Computed values

At the PBEsol ΔSCF on r²SCAN+rVV10 geometries level, a Si atom (in C4H13N2Si; bonded to H and 2 N, and to O of the surface) of reacted SiH(NMe2)3 (split into C4H13N2Si (on Hf and O) and C2H6N (on Hf)) on clean m-HfO₂(001) (adsorbate coverage of 0.95 per nm²) (remark: not checked against measurements; the surface is metastable, as it has a lower form; other products may be lower) shows a Si 2p3/2 XPS binding-energy shift relative to Si bonded to H and 3 N in SiH(NMe2)3 vapour of 0.56 eV.

At the r²SCAN ΔSCF on r²SCAN+rVV10 geometries level, a Si atom (bonded to H and 3 Cl) of intact adsorbed SiHCl3 on am-Al₂O₃ with a surface F concentration of 7.2 at./nm² (adsorbate coverage of 0.90 per nm²) (remark: not checked against measurements; one small patch, and a learned potential made the glass; the surface is metastable, as it has a lower form; at best metastable, as a reacted form is lower) shows a Si 2p3/2 XPS chemical shift with respect to Si bound to H and 3 Cl in gas-phase SiHCl₃ of 0.10 eV, an initial-state Si 2p3/2 core-level shift vs. Si bonded to H and 3 Cl in gas-phase SiHCl₃ of 0.90 eV and a final-state (screening) contribution to the Si 2p3/2 binding-energy shift relative to Si bonded to H and 3 Cl in gaseous SiHCl₃ of -0.80 eV.